Computed values

ScOBr (Pmmn) by hybrid DFT (HSE06) => theoretical monolayer bandgap Eg 4.81 eV